Computed values

amorphous In-Ga-Zn oxide (In:Ga:Zn = 3:1:1), O atom (bonded to 3 In; to 4 In without the defect; 3.31 Å from the defect) at an O vacancy (charge +2; the missing O was bonded to 3 In and 1 Ga; nearest metals Ga at 2.1 Å, In at 2.5 Å, In at 2.5 Å, In at 2.7 Å and In at 3.3 Å); LAK on r2SCAN geometries (remark: such values missed their lab check; a learned potential made the glass); NQCC C_Q for ¹⁷O 3.96 MHz
Zr-site Rh in amorphous Zr41Si11N48, mean over sites; r²SCAN (remark: a learned potential made the glass); Bader charge on the Rh atom -0.26 e; atomic volume of Rh from Bader analysis 20.2 Å3; μ(Rh) 0.0 μB; shortest interatomic distance from Rh 2.13 angstrom